First-principles data

compound  symmetry  system  theory  remark  result
Sr₂ZrRuO₆  I4/m  N atom occupying an O lattice site (NO) (6-fold site), 16.7% N substitution  DFT (LDA)  -  average DOS within approximately ±0.4 eV of the Fermi level 0.515 states/eV per atom; spin polarization around the Fermi energy 3.15 %; total magnetization of the cell 0.954 Bohr magnetons; maximum atom-resolved spin moment 0.551 Bohr magnetons
VNbS4  P-6m2  -  rVV10  -  average DOS within approximately ±0.4 eV of the Fermi level 0.567 states/eV per atom; spin polarization around the Fermi energy -13.04 %; maximum atom-resolved spin moment 0.893 Bohr magnetons
Sn2SiGe7  Cm  neutral Sn vacancy (next to 4 Ge), 30-atom cell  DFT (LDA)  -  average DOS within approximately ±0.4 eV of the Fermi level 0.232 states/eV per atom
Co₃NiGeSi₃  R3  -  optB86b-vdW  -  average DOS within approximately ±0.4 eV of the Fermi level 0.352 states/eV per atom
NbTaSi2  Pmm2  As substituting for Si (next to 2 Nb, 6 Si and 4 Ta), 25% As  DFT-PBEsol  -  average DOS within approximately ±0.4 eV of the Fermi level 0.492 states/eV per atom
alpha-W  -  -  r2SCAN+SOC  -  average DOS within approximately ±0.4 eV of the Fermi level 0.392 states/eV per atom
zinc-blende GaBi  F-43m  neutral Ga-on-Bi antisite defect (GaBi), periodic cell with 32 atoms  DFT (r2SCAN)  doubtful  average DOS within approximately ±0.4 eV of the Fermi level 0.197 states/eV per atom
AuCuSn₂  R3  neutral Cu vacancy (VCu) (site 3 of 3), periodic cell with 24 atoms  DFT-PBE  -  average DOS within approximately ±0.4 eV of the Fermi level 0.381 states/eV per atom